Simulation summary

| Formula | Symmetry | Case | Method | Remark | Result |
|---|---|---|---|---|---|
| Hf₂S₂Se₄V | No. 12 | - | DFT (LDA) | doubtful: it includes the strain energy of another functional's geometry | energy of mixing from VHf2Se6 and VHf2S6 in the P-31m structure 1.637 meV/atom |
| CrMnV₃ | No. 15 | Re replacing Mn (Re_Mn), 1 of 6 replaced | WC | - | density of states within about 0.4 eV of the Fermi level 0.794 states/eV per atom |
| Au3SnSb2 | I4/mmm | - | DFT-r2SCAN | - | energy of formation -0.06 eV per atom |
| ClO₃Tl(112̄0) surface | No. 160 | 8.9 Å slab | GAM | - | electron affinity 2.45 eV |
| CoNi₂RuSi₈ | No. 69 | Al replacing Ni (AlNi), 1 of 4 replaced | DFT-HSE06 | - | density of states within about 0.4 eV of the Fermi level 0.166 states/eV per atom |
| HgSSeZn(010) surface | No. 6 | 10.1 Å slab | DFT-r2SCAN | - | ionization potential 5.86 eV |
| AuIn₂La₃MgPt₂ | No. 38 | - | DFT-HSE06 | doubtful: it includes the strain energy of another functional's geometry | energy of formation -0.99 eV per atom |
| Cl₃K₂Tl | No. 71 | - | DFT-PBEsol | - | shear modulus (Hill average) 9.17 GPa; Young's modulus (Hill average) 23.87 GPa; Poisson's ratio (Hill average) 0.301; longitudinal speed of sound in a polycrystal 3.040 km/s; transverse speed of sound in a polycrystal 1.622 km/s; elastic Debye temperature 172.0 K |
| CoCr₂Te₄ | No. 12 | - | DFT-r2SCAN | - | net moment 1.07 μB per atom |
| Pb₃SSe₂ | No. 164 | - | MACE-MPA-0 (machine-learned potential) | - | energy of formation -0.56 eV per atom |
| Ag₅ScY₄(110) surface | No. 123 | 9.9 Å slab | DFT-PBEsol | - | work function 3.36 eV |
| Rh₆Ta₇(101̄1) surface | No. 166 | 4.4 Å slab | DFT-HSE06 | - | theoretical band gap 0.00 eV |